wurtzite-stannite CdCu2S4Si, Rh_Cu, 1 in every 8 substituted
functional: DFT (PBEsol)
substitution energy E_sub: 1.8 eV

B2Ir2Y [No. 70], (010) slab, slab thickness = 9.2 Å
functional: DFT-LDA
density of states within about 0.2 eV of the Fermi energy: 0.439 states/eV per atom

Ta2Te4Ti [No. 12], (110) slab, slab thickness = 3.5 Å
functional: DFT (r2SCAN)
net magnetization: 0.3 Bohr magnetons per atom

ordered Sn0.6Si0.4 [No. 44]
functional: PET-OMAD-S (machine-learned potential)
arithmetic mean of the Voigt and Reuss shear moduli: 24.39 GPa
isotropic Young's modulus in the Voigt–Reuss–Hill (VRH) scheme: 63.42 GPa
νH: 0.300
Vickers hardness (empirical model): 3.683 GPa
aggregate compressional wave velocity VP: 4.175 km s⁻¹
isotropic aggregate VS: 2.231 km s⁻¹

Hf2Nb3C5 [C2/m], Zr substituting for Nb (site 2 of 2), 1 in 9
functional: hybrid DFT (HSE06)
density of states within about 0.4 eV of the Fermi energy: 0.230 states/eV per atom

ordered CuIn0.5Ga0.5O2 [No. 164]
functional: DFT (r2SCAN)
computed maximum gap around the Fermi energy: 0.794 eV
computed electronic gap between occupied and empty levels: 0.794 eV

Al6NiRu3 [No. 38]
functional: hybrid DFT (HSE06)
density of states within about 0.2 eV of the Fermi energy: 0.245 states/eV per atom

corundum-type indium(III) oxide, Li_In, x_Li = 3.57%
functional: vdW-DF-cx
total spin magnetic moment of the cell: 2 Bohr magnetons
maximum site-projected spin moment: 0.183 Bohr magnetons

GeTa [No. 198], (001) slab, slab thickness = 5.1 Å
functional: HSE12
vacuum work function: 4.0 eV

ordered Hg0.5Zn0.5S0.5Se0.5 [No. 17]
functional: DFT (PBEsol)
formation energy from the elements: -0.5 eV per atom

Pb3S2Se [No. 11], (010) slab, slab thickness = 8.4 Å
functional: WC
computed minimum vertical band gap: 1.358 eV

Pd2Au5Ag2 [C2/m]
functional: hybrid DFT (HSE06)
density of states within about 0.2 eV of the Fermi energy: 0.258 states/eV per atom

CGaV2 [No. 160], (11-20) slab, slab thickness = 8.7 Å
functional: DFT (r2SCAN)
vacuum work function: 3.6 eV

Ge2Si [C2], (100) surface, 8.3 Å film, hydrogen-capped
functional: DFT (r2SCAN)
remark: doubtful: the cell isn't fully relaxed
surface formation energy with respect to the bulk and H2 molecules: 0.386 J m-2

AuIr2Zn3 [No. 12], In_Zn (8-fold site), 1 in every 12 substituted
functional: DFT (r2SCAN)
cell length a: 4.250 Å
cell parameter along the b axis: 12.82 Å
c: 3.173 Å
mean dopant-site bond length (CN = 8): 2.705 Å
relative change in mean atomic volume: 2.308 %

Ag2In9Sr3 [No. 12]
functional: DFT-LDA
density of states within about 0.4 eV of the Fermi energy: 0.308 states/eV per atom